Calculated properties

With r2SCAN+rVV10, we obtain for wurtzite GaN doped with 25% Sc on the cation sites, with the dopants aligned in continuous columns along the c axis (variable-cell relaxation to zero stress, Ga36Sc12N48 supercell) a mean BEC of Ga perpendicular to c of 2.69 e, a mean c-axis Born effective charge of Ga of 2.76 e, a mean BEC of Sc perpendicular to c of 3.06 e, a mean c-axis Born effective charge of Sc of 3.30 e, a mean BEC of N perpendicular to c of -2.78 e and a mean c-axis Born effective charge of N of -2.89 e.
Calculations on the elementary step cyclo[C(CHC)CHCCHCHCH]* + O* -> cyclo[C(CHC)CCCHCHCH]* + OH* on the Ru(10-11) surface with rev-vdW-DF2 (remark: the barrier may be too low, as DFT didn't follow the whole path) yield a C-H bond length in the transition state (breaking bond) of 1.57 angstrom, a H-O bond length in the transition state (forming bond) of 1.10 angstrom, a magnitude of the TS imaginary frequency with the slab atoms held fixed of 591 cm^-1, a total net Bader charge of the adsorbed species in the TS geometry of -1.90 e and a ZPE difference between transition state and initial state of -0.13 eV.
Calculations on bis(ethylbenzene)molybdenum adsorbed on non-crystalline Ta2O5 with 4.7 surface OH groups per square nanometer (A = 1.27 nm², P = 10 Pa) with transition-state theory on rev-vdW-DF2//r2SCAN+rVV10 (remark: not checked against measurements; crowded by its periodic images; one patch of a glass that a learned potential made; the slab has a lower form) yield a log10(θ) at adsorption-desorption equilibrium for the intact molecule, 250 °C, reactions ignored of -4.2.
With RPBE on rescaled r2SCAN geometries, we obtain for a free-standing (111) slab, 4.04 nm thick, of nickel disilicide [Fm-3m] (slab of 39 atomic layers cleaved to leave Si 0.78 Å above the underlying Ni plane on each face) (remark: not checked against measurements) an energy ΔE above the bulk crystalline phase (T = 0 K) of 0.037 eV/atom and an excess energy per unit nominal surface area at 0 K of 0.89 J m-2.
Calculations on the gas-phase dissociation Ir(chd)⁻ → Ir⁻ + chd (chd: 1,3-cyclohexadiene) with ωB97M-V//ωB97X-D3(BJ) (remark: not checked against measurements) yield a dissociation energy D_0 of 1.38 eV.
Calculations on bis(ethylcyclopentadienyl)ruthenium adsorbed on a full inhibitor layer of hexamethyldisilazane (bound by SiMe3(NHSiMe3) + H* → SiC3H9* + SiC3H11N; 2.8 per nm²), less one molecule per cell, on non-crystalline SiO2 with 4.1 surface OH groups per square nanometer (1.45 nm² supercell) with HSE06-D3(BJ)//r2SCAN+rVV10 (remark: not checked against measurements; one patch of a glass that a learned potential made; the slab has a lower form) yield a molecular adsorption energy, E(surface + molecule) − E(surface) − E(molecule) of -0.82 eV.
Calculations on an O atom (bonded to 1 Ga and 2 Zn; to 1 Ga and 3 Zn without the defect; 3.17 Å from the defect) at an O vacancy holding two H (charge 0; as two H on metals; the missing O was bonded to 1 Ga and 3 Zn; nearest metals Zn at 1.6 Å, Ga at 1.9 Å, Zn at 1.9 Å, Zn at 3.0 Å and Zn at 3.2 Å) in non-crystalline Ga-Zn oxide of metal composition Ga:Zn = 1:2 with r2SCAN (remark: not checked against measurements; a learned potential made the glass; with the core hole its sign may differ) yield an initial-state oxygen 1s core-electron binding energy minus its mean value in the film without defects of -0.26 eV and an O 1s binding energy shift without final-state effects, relative to the same atom in the absence of the defect of 0.00 eV.
With HSE06, we obtain for As on N's site next to a vacancy of N in wurtzite GaN [P63mc] (charge 0, spin 1/2, about Cs symmetry, nucleus: Ga with 2 N at 1.96 to 1.97 Å, 1 As at 2.31 Å and 1 Ga at 2.61 Å, 3.15 Å from the atom with the most spin) (remark: the isotropic part lacks core polarization) a smallest-magnitude principal value of the ⁶⁹Ga hyperfine tensor of 1018 MHz, a ⁶⁹Ga A-tensor eigenvalue of intermediate magnitude of 1020 MHz and a largest-magnitude principal value of the ⁶⁹Ga hyperfine tensor of 1120 MHz.
Calculations on the reaction Al-O + NH3 → Al-NH2 + H-O of one molecule with one Al-O bond in amorphous Al2O3 network (single 1.83 Å bond picked for low TS energy, attacked Al 5-fold coordinated by O, leaving O 3-fold coordinated by Al with its other bonds at 118° and 148° to this one) with r2SCAN+rVV10 (remark: a learned potential made the glass; other bonds change too; includes a lasting rearrangement of the glass) yield a zero-point energy correction to the pre-reaction complex energy (relative to the free gas and the empty glass) of 0.18 eV, a zero-point vibrational energy (ZPVE) correction to the saddle-point energy relative to the free molecule and the gas-free glass of 0.08 eV and a zero-point contribution to the energy of reaction (referenced to the isolated molecule and pristine glass) of 0.14 eV.
Calculations on Li on Zn's site next to interstitial H in InGaZnO4 [P2/m] (Ga and Zn ordered in rows, charge +1, spin 1/2, about C1 symmetry, nucleus: H with 1 O at 0.99 Å and 1 Li at 1.82 Å, part of the defect, 3.1 Å from the atom with the most spin) with DD-PBE0 on HSE06 geometries yield a ¹H isotropic hyperfine coupling constant of 0.01 MHz, a ¹H dipolar hyperfine coupling T (A∥ = a_iso + 2T) of 1.99 MHz and a Voronoi spin population of the atom of -0.001 electrons.
With ωB97M-V//ωB97X-D3(BJ), we obtain for LaF⁻(g) → La⁻(g) + F(g) (remark: not checked against measurements; an atom's spin-orbit lowering may be too small) a dissociation energy D_0 of 7.08 eV.
Calculations on an As-for-N substitution in aluminum nitride with DD-RSH-CAM (remark: a charge may not be stable) yield a (0/-1) CTL above the VBM of 6.35 eV and a (0/-1) CTL below the CBM of 0.05 eV.
Calculations on a complex of As on a lattice site and Zn on a lattice site in silicon (charge +1, spin 1, about C3v symmetry, nucleus: Si with 4 Si at 2.35 to 2.37 Å, 3.86 Å from the atom with the most spin, mean of 6 alike) with PBEsol on HSE06 geometries (remark: the ground state is unsure; probably depends on the cell's size; the isotropic part lacks core polarization) yield an isotropic ²⁹Si hyperfine parameter A_iso of -1.44 MHz and an anisotropic HF interaction constant b for ²⁹Si (defined by A∥ = a + 2b) of -1.68 MHz.
With r2SCAN, we obtain for a Rh interstitial in rhodium aluminide [Pm-3m] (remark: not checked against measurements) a migration activation volume of 1.0 Å³, a Vineyard attempt frequency of 0.95 THz and a magnitude of the imaginary frequency at the saddle point of 2.0 THz.
Calculations on MoF6 adsorbed on a full inhibitor layer of butanal (bound by butanal → C4H7O* + ½ H2; 5.6 per nm²), less one molecule per cell, on clean TiN(100) surface (1.78 nm² supercell) with transition-state theory on optB88-vdW//r2SCAN+rVV10 (remark: not checked against measurements; with estimated vibrations) yield a kB T² d ln k_des/dT for molecular desorption at 400 °C of 3.20 eV, a log10(k_des/s⁻¹) for molecular desorption at 250 °C of -13.0, a log10(k_des/s⁻¹) for molecular desorption at 400 °C of -6.1 and a log10(k_des/s⁻¹) for molecular desorption at 550 °C of -1.8.
With r2SCAN, we obtain for substitutional Cl (Cl_Zr) in the off-centre configuration in zirconium trialuminide [I4/mmm] (D0₂₃ structure) a relaxation volume V_rel calculated with a supercell of 200 lattice sites of 6.5 Å³, a separation between the defect atom and its nearest Al neighbour of 2.53 angstrom, a displacement of the Cl defect atom from its site center of 1.06 angstrom and a QTAIM charge of the Cl defect atom of -1.20 e.
With one-shot HSE06 on r2SCAN+rVV10 orbitals and geometries, we obtain for a free-standing rhombohedral (R3) HfO2(111) slab with 5 cation layers (indices referred to a 5.1 × 5.1 × 5.1 Å cell, clean surfaces, faces labeled by the as-cut polarization) (remark: not checked against measurements) a total energy of the corresponding bulk phase relative to the bulk m-phase (P21/c) of 211.0 meV per cation.
With DD-PBE0 on HSE06 geometries, we obtain for a Si interstitial in β-silicon nitride [P63/m] (charge +3, spin 1/2, about Cs symmetry, nucleus: Si with 3 N at 1.74 to 1.93 Å and 1 Si at 2.46 Å, part of the defect and with the most spin) a Voronoi spin population of the atom of 0.566 electrons.
With PBEsol, we obtain for randomly distributed N vacancies in hafnium mononitride [Fm-3m] (12% of N sites, equivalent to 5.8 per 100 total lattice sites) a N(EF) of 0.32 states/(eV atom).
With r2SCAN+rVV10//rev-vdW-DF2, we obtain for NHNH(ads) on Cu(111) (remark: the same calculation in rev-vdW-DF2 missed its lab check) a surface binding energy of the adsorbate, Eb (negative if bound) of -1.34 eV and an E_f (vs. NH3(g), H2(g)) of 2.24 eV.
Calculations on CH2NH adsorbed on the Si-terminated Mo5Si3(110) surface with r2SCAN+rVV10//rev-vdW-DF2 (remark: the same calculation in rev-vdW-DF2 missed its lab check) yield a surface binding energy of the adsorbate, Eb (negative if bound) of -2.44 eV and an E_form (ref. CH4(g), NH3(g), H2(g)) of 0.25 eV.
With PBE0-D3(BJ)/SMD//B3LYP-D4, we obtain for Zr–N bond cleavage in ZrF3-NHZr(OH)3 (a cluster model of an oxidized zirconium nitride surface) by OH⁻ in aqueous solution (microsolvated by 3 additional H2O, c(etchant) = 1 mol/L, bond hydrolysis) (remark: this method missed its lab check; includes the metal's uptake of water; the metal may hold too few waters; forms with a further bridge, which can be much lower, were left out) a ΔG of the reactant complex vs. separated reactants (25 °C) of -165.9 kJ mol⁻¹, a ΔGTS relative to the free reactants for Zr–N bond scission at 25 °C of -126.8 kJ mol⁻¹ and a relative Gibbs energy of the post-reaction complex (25 °C, separated reactants as zero) of -222.7 kJ mol⁻¹.
With DD-RSH-CAM, we obtain for As on F's site in CaF2 [Fm-3m] (remark: the host's gap may be too wide) a (+2/0) CTL above the VBM of 8.04 eV, a (+2/0) CTL below the CBM of 5.31 eV, a (0/-1) CTL above the VBM of 8.89 eV, a (0/-1) CTL below the CBM of 4.45 eV, a (-1/-2) CTL above the VBM of 9.87 eV and a (-1/-2) CTL below the CBM of 3.47 eV.
Calculations on cleavage of hydrogen from surface-bound CH2CHCHC, with CHCHCHC and H both staying adsorbed, on Mo3Si(110) terminated by silicon with RPBE//rev-vdW-DF2 (remark: not checked against measurements) yield a ΔEr (each adsorbed species calculated separately) of 0.43 eV.
Calculations on interstitial F in alpha-Ga2O3 [R-3c] with r2SCAN (remark: the guest may have taken a host atom's site) yield a Q_Bader(F), q = +2 of -0.80 e.
With r2SCAN molecular dynamics, we obtain for one impact of a neutral 4 eV Xe atom on pristine platinum (111) surface (impact at 45° to the surface normal on a slab at 0 K, incoming line at perpendicular distances of 1.31 and 1.61 Å from two uppermost Pt atoms) (remark: one trajectory, not a mean) a maximum penetration depth of Xe below the topmost surface atom (negative if above it) of -1.98 angstrom, a nearest approach of the impinging particle to any platinum atom of 2.47 angstrom and a largest recoil energy imparted to any one platinum atom of the target of 0.22 eV.
Calculations on HF-mediated Ge–O bond cleavage of GeH3-OH in water (microsolvated by 3 extra waters, 1 mol/L etchant, associative route) with PBE0-D3(BJ)/SMD//B3LYP-D4 (remark: this method missed its lab check) yield a maximum Gibbs energy rise from the reactants or any minimum to a later transition state at 25 °C of 62.2 kJ mol⁻¹ and a log10(k_Eyring/s⁻¹) per bond at 25 °C with 1 mol/L etchant of 1.9.
Calculations on substitutional Y on the Ga sublattice at an anti-phase boundary on (110) in gallium(III) arsenide [F-43m] (after lateral translation from the ideal structure, q = 0, ΔE = E(defect at fault) − E(defect in bulk)) with HSE06 on r2SCAN geometries (VASP) (remark: not checked against measurements; the reference site may not be converged) yield a site energy at 0.9 Å from the fault center with 1 Ga and 3 As neighbors of 0.754 eV and a relative energy of the site adjacent to 4 arsenic atoms at a distance of 3.0 Å from the middle of the fault of -0.175 eV.
Calculations on the reaction (MeCp)* + O* → cyclo[C(CH2)CHCHCHCH]* + OH* on Ir(211) with RPBE//rev-vdW-DF2 (remark: not checked against measurements) yield a ΔEr (each adsorbed species calculated separately) of -0.01 eV.
Calculations on AB-type thermal ALD of MoSi2 on silicon-terminated hexagonal MoSi2(10-11) (A = MoF6, B = SiH3Cl) (doses: 10 Pa for 2 s then 100 Pa for 10 s, with 5 s purges) with a mean-field microkinetic model on r2SCAN+rVV10//rev-vdW-DF2 (worse than guessing on published processes) (remark: this model missed its lab check; some by-products' volatility is assumed; saturation is unsure, as dense layers rebuild the surface; no growth of MoSi2; that may be false, as this functional puts deposition too far uphill; not yet steady) yield a net growth per cycle (GPC) of Mo at 100 °C of 0.00 atoms/nm² and a net growth per cycle (GPC) of Si at 100 °C of 0.00 atoms/nm².
Calculations on a Zn atom (bonded to 4 O; 2.40 Å from the defect) at interstitial H (charge -1; as a hydroxyl; nearest metals Ga at 2.3 Å, Zn at 2.4 Å, Zn at 2.7 Å, Zn at 2.8 Å and In at 3.0 Å) in amorphous In-Ga-Zn oxide (In:Ga:Zn = 1:3:6) with r2SCAN (remark: such values missed their lab check; a learned potential made the glass; metals trap two of the electrons, and in HSE06 such forms are almost never as stable as charge +1) yield a ⁶⁷Zn NMR quadrupolar coupling parameter C_Q of -29.3 MHz and an EFG asymmetry parameter η of 0.43.
Calculations on iridium trifluoride [R-3c] with rev-vdW-DF2 yield a highest phonon wavenumber, LO-TO splitting not included of 550 cm^-1, a zero-point vibrational energy (ZPVE) of 0.058 eV/atom and a phonon entropy at 298 K per mole of formula units of 88.7 J/(mol K).